With r2SCAN+rVV10, we obtain for Hg₂As₃Cl in No. 15 a frequency of the lowest-lying optic mode at the zone centre of 28 cm-1, a highest phonon frequency at Γ with the non-analytical term correction of 265 cm-1 and an average frequency of the IR-active modes of 72 cm-1.
Calculations on K4HgSb2 in R-3m with r2SCAN+rVV10 yield a frequency of the lowest-lying optic mode at the zone centre of 24 cm-1 and a highest phonon frequency at Γ with the non-analytical term correction of 203 cm-1.
Calculations on lutetium oxyiodide in No. 129 with r2SCAN+D4 yield a frequency of the lowest-lying optic mode at the zone centre of 49 cm-1 and a highest phonon frequency at Γ with the non-analytical term correction of 565 cm-1.
Calculations on rubidium hexafluorosilicate in No. 225 with r2SCAN+rVV10 yield a frequency of the lowest-lying optic mode at the zone centre of 93 cm-1 and a highest phonon frequency at Γ with the non-analytical term correction of 793 cm-1.
Calculations on Li₅InB₄ in No. 10 with r²SCAN yield a frequency of the lowest-lying optic mode at the zone centre of 48 cm-1 and a highest Γ-point phonon frequency without LO–TO splitting of 844 cm-1.
Calculations on potassium tetrafluoroborate in No. 63 with r2SCAN+rVV10 yield a frequency of the lowest-lying optic mode at the zone centre of 13 cm-1 and a highest phonon frequency at Γ with the non-analytical term correction of 1159 cm-1.
With r²SCAN, we obtain for TiTa₂C₂ in No. 166 a frequency of the lowest-lying optic mode at the zone centre of 104 cm-1 and a highest Γ-point phonon frequency without LO–TO splitting of 668 cm-1.
Calculations on Ba₂Cu₂ZrS₅ in No. 12 with r2SCAN+rVV10 yield a frequency of the lowest-lying optic mode at the zone centre of 59 cm-1, a highest phonon frequency at Γ with the non-analytical term correction of 344 cm-1 and an average frequency of the IR-active modes of 90 cm-1.
Calculations on LiY₃SiS₇ in No. 173 with r2SCAN+rVV10 yield a frequency of the lowest-lying optic mode at the zone centre of 63 cm-1, a highest phonon frequency at Γ with the non-analytical term correction of 578 cm-1 and an average frequency of the IR-active modes of 150 cm-1.
With r2SCAN+rVV10, we obtain for NaSnAs in No. 186 a frequency of the lowest-lying optic mode at the zone centre of 37 cm-1 and a highest phonon frequency at Γ with the non-analytical term correction of 227 cm-1.
With r2SCAN+rVV10, we obtain for ordered Na₁.₅Li₀.₅SO₄ in No. 164 a frequency of the lowest-lying optic mode at the zone centre of -71 cm-1 and a highest phonon frequency at Γ with the non-analytical term correction of 1306 cm-1.
With r2SCAN+rVV10, we obtain for NaBP₂O₇ in No. 14 a frequency of the lowest-lying optic mode at the zone centre of 34 cm-1 and a highest phonon frequency at Γ with the non-analytical term correction of 1339 cm-1.
Calculations on BiThO₃(IO₃) in No. 7 with r2SCAN+D4 yield a frequency of the lowest-lying optic mode at the zone centre of 61 cm-1, a highest phonon frequency at Γ with the non-analytical term correction of 803 cm-1 and a minimum eigenvalue of the static dielectric tensor of 14.23.
Calculations on RbNaTiTe₃ in No. 63 with r2SCAN+rVV10 yield a frequency of the lowest-lying optic mode at the zone centre of -20 cm-1 and a highest phonon frequency at Γ with the non-analytical term correction of 321 cm-1.
With r2SCAN+rVV10, we obtain for monoclinic lithium sulfate a frequency of the lowest-lying optic mode at the zone centre of 74 cm-1 and a highest phonon frequency at Γ with the non-analytical term correction of 1232 cm-1.
Calculations on LiSrBr₃ in No. 63 with r2SCAN+rVV10 yield a frequency of the lowest-lying optic mode at the zone centre of 62 cm-1, a highest phonon frequency at Γ with the non-analytical term correction of 345 cm-1 and an average frequency of the IR-active modes of 91 cm-1.
Calculations on ThGeTe in No. 139 with r2SCAN+rVV10 yield a frequency of the lowest-lying optic mode at the zone centre of -101 cm-1 and a highest Γ-point phonon frequency without LO–TO splitting of 193 cm-1.
Calculations on In2Pb4Sn in R-3m with r2SCAN+rVV10 yield a frequency of the lowest-lying optic mode at the zone centre of 13 cm-1 and a highest Γ-point phonon frequency without LO–TO splitting of 90 cm-1.
Calculations on antimony selenide in No. 186 with r2SCAN+rVV10 yield a frequency of the lowest-lying optic mode at the zone centre of -51 cm-1 and a highest phonon frequency at Γ with the non-analytical term correction of 246 cm-1.
Calculations on CaN2 in I4/mmm with r²SCAN yield a frequency of the lowest-lying optic mode at the zone centre of 278 cm-1 and a highest Γ-point phonon frequency without LO–TO splitting of 1570 cm-1.
Calculations on NaCaSb in No. 189 with r2SCAN+rVV10 yield a frequency of the lowest-lying optic mode at the zone centre of 73 cm-1, a highest phonon frequency at Γ with the non-analytical term correction of 228 cm-1 and an average frequency of the IR-active modes of 120 cm-1.
With r2SCAN+rVV10, we obtain for AgBi(IO₃)₄ in No. 9 a frequency of the lowest-lying optic mode at the zone centre of 31 cm-1, a highest phonon frequency at Γ with the non-analytical term correction of 817 cm-1 and a minimum eigenvalue of the static dielectric tensor of 18.51.
Calculations on KCaF3 in Pm-3m with r2SCAN+rVV10 yield a frequency of the lowest-lying optic mode at the zone centre of -32 cm-1 and a highest phonon frequency at Γ with the non-analytical term correction of 540 cm-1.
Calculations on Na2BaUOS4 in P4/mmm with r²SCAN yield a frequency of the lowest-lying optic mode at the zone centre of -75 cm-1 and a highest Γ-point phonon frequency without LO–TO splitting of 489 cm-1.